{"formula": "aqueous equilibrium [Fe(C2H9N2)(OH)(H2O)4]³⁺ ⇌ [Fe(C2H8N2)(OH)(H2O)3]²⁺ + H2O + H⁺", "case": "ligand, in any protonation state: ethylenediamine", "xc": "PBE0-D3(BJ)/SMD//B3LYP-D4 with no outer waters and a literature proton hydration energy", "remark": "the same calculation in ωB97M-V/SMD missed its lab check; the method's mean absolute error on like measurements is 4.1 log units", "negative base-10 logarithm of the acid dissociation constant at 25 °C": -0.6}
{"formula": "the aqueous equilibrium C4H6NO4⁻ ⇌ C4H5NO4²⁻ + H⁺", "case": "ligand, in any protonation state: iminodiacetate", "xc": "ωB97M-V/SMD//B3LYP-D4 with no outer waters and a literature proton hydration energy", "remark": "this method missed its lab check; the method's mean absolute error on like measurements is 3.0 log units", "negative base-10 logarithm of the acid dissociation constant at 25 °C": 10.3, "ΔG° of reaction at 25 °C [kJ/mol]": 58.8}
{"formula": "the aqueous equilibrium [WO3(H3SiO4)]⁻ ⇌ [WO3(H2SiO4)]²⁻ + H⁺", "case": "ligand, in any protonation state: silicate", "xc": "ωB97M-V/SMD//B3LYP-D4 with no outer waters and a literature proton hydration energy", "remark": "this method missed its lab check; the method's mean absolute error on like measurements is 4.1 log units", "negative base-10 logarithm of the acid dissociation constant at 25 °C": 12.7, "ΔG° of reaction at 25 °C [kJ/mol]": 72.7}
{"formula": "the aqueous equilibrium [TaCl2(OH)4]⁻ ⇌ [TaOCl2(OH)3]²⁻ + H⁺", "xc": "ωB97M-V/C-PCM//B3LYP-D4 with no outer waters and a literature proton hydration energy", "remark": "the same calculation in ωB97M-V/SMD missed its lab check", "negative base-10 logarithm of the acid dissociation constant at 25 °C": 5.4}
{"formula": "the aqueous equilibrium [Ti(C2O4)(OH)2(H2O)2] ⇌ [Ti(C2O4)(OH)3(H2O)]⁻ + H⁺", "case": "ligand, in any protonation state: oxalate", "xc": "LC-ωPBE-D3(BJ)/SMD//B3LYP-D4 with no outer waters and a literature proton hydration energy", "remark": "the same calculation in ωB97M-V/SMD missed its lab check; the method's mean absolute error on like measurements is 4.1 log units", "negative base-10 logarithm of the acid dissociation constant at 25 °C": 1.5}
{"formula": "the aqueous equilibrium [Au(H2O)2]⁺ ⇌ [Au(OH)(H2O)] + H⁺", "xc": "PBE0-D3(BJ)/SMD//B3LYP-D4 with no outer waters and a literature proton hydration energy", "remark": "the same calculation in ωB97M-V/SMD missed its lab check; the method's mean absolute error on like measurements is 4.1 log units", "negative base-10 logarithm of the acid dissociation constant at 25 °C": 2.6}
{"formula": "acid dissociation equilibrium [Ga(C₃H₄N₂)(H₂O)₅]³⁺ ⇌ [Ga(C₃H₄N₂)(OH)(H₂O)₄]²⁺ + H⁺ in water", "case": "ligand, in any protonation state: imidazole", "xc": "LC-ωPBE-D3(BJ)/SMD//B3LYP-D4 with no outer waters and a literature proton hydration energy", "remark": "the same calculation in ωB97M-V/SMD missed its lab check; the method's mean absolute error on like measurements is 4.1 log units", "negative base-10 logarithm of the acid dissociation constant at 25 °C": -1.0}
{"formula": "loss of H⁺ and H₂O from [Ga(OH)₂(H₂O)₄]⁺ to give [Ga(OH)₃(H₂O)₂] in water", "xc": "PBE0-D3(BJ)/SMD//B3LYP-D4 with 12 explicit outer waters", "remark": "the same calculation in ωB97M-V/SMD missed its lab check; the method's mean absolute error on like measurements is 2.2 log units", "negative base-10 logarithm of the acid dissociation constant at 25 °C": 2.9}
{"formula": "the aqueous equilibrium [Hf(C4H3O6)(OH)(H2O)4] ⇌ [Hf(C4H3O6)(OH)2(H2O)]⁻ + 2 H2O + H⁺", "case": "ligand, in any protonation state: L-tartrate", "xc": "r2SCAN-D4/SMD//B3LYP-D4 with 12 explicit outer waters", "remark": "the same calculation in ωB97M-V/SMD missed its lab check; the method's mean absolute error on like measurements is 2.6 log units", "negative base-10 logarithm of the acid dissociation constant at 25 °C": 2.1}
{"formula": "ionization of C₄H₅O₅⁻ to its conjugate base C₄H₄O₅²⁻ and H⁺ in aqueous solution", "case": "ligand, in any protonation state: L-malate", "xc": "r2SCAN-D4/SMD//B3LYP-D4 with no outer waters and a literature proton hydration energy", "remark": "the same calculation in ωB97M-V/SMD missed its lab check; the method's mean absolute error on like measurements is 3.4 log units", "negative base-10 logarithm of the acid dissociation constant at 25 °C": 11.5}
{"formula": "ionization of the monoanion [WOF₄(OH)]⁻ to the dianion [WO₂F₄]²⁻ and H⁺ in aqueous media", "xc": "ωB97M-V/SMD//B3LYP-D4 with 12 explicit outer waters plus a DLPNO-CCSD(T) correction found without them", "remark": "the same calculation in ωB97M-V/SMD missed its lab check; the method's mean absolute error on like measurements is 1.9 log units", "negative base-10 logarithm of the acid dissociation constant at 25 °C": -3.4}
{"formula": "ionization of the monoanion [TaF(OH)₅]⁻ to the dianion [TaOF(OH)₄]²⁻ and H⁺ in aqueous media", "xc": "LC-ωPBE-D3(BJ)/SMD//B3LYP-D4 with no outer waters and a literature proton hydration energy", "remark": "the same calculation in ωB97M-V/SMD missed its lab check; the method's mean absolute error on like measurements is 4.1 log units", "negative base-10 logarithm of the acid dissociation constant at 25 °C": 14.2}
{"formula": "solution-phase equilibrium [VOCl(OH)(H₂O)₃]⁺ ⇄ [VO₂Cl(H₂O)₃] + H⁺ (solvent: water)", "xc": "DLPNO-CCSD(T)/CBS//B3LYP-D4 plus ωB97M-V/SMD solvation with no outer waters and a literature proton hydration energy", "remark": "the same calculation in ωB97M-V/SMD missed its lab check; the method's mean absolute error on like measurements is 4.4 log units", "negative base-10 logarithm of the acid dissociation constant at 25 °C": -9.9}
{"formula": "acid dissociation equilibrium [Au(NH₃)₃(H₂O)]³⁺ ⇌ [Au(NH₃)₃(OH)]²⁺ + H⁺ in water", "xc": "PBE0-D3(BJ)/SMD//B3LYP-D4 with no outer waters and a literature proton hydration energy", "remark": "the same calculation in ωB97M-V/SMD missed its lab check; the method's mean absolute error on like measurements is 4.1 log units", "negative base-10 logarithm of the acid dissociation constant at 25 °C": -9.3}
{"formula": "loss of H⁺ from the neutral complex [CrO₂(O₂)(H₂O)] to give [CrO₂(O₂)(OH)]⁻ in water", "case": "ligand, in any protonation state: peroxide", "xc": "ωB97M-V/SMD//B3LYP-D4 with no outer waters and a literature proton hydration energy", "remark": "this method missed its lab check; the method's mean absolute error on like measurements is 4.1 log units", "negative base-10 logarithm of the acid dissociation constant at 25 °C": -4.1, "ΔG° of reaction at 25 °C [kJ/mol]": -23.6}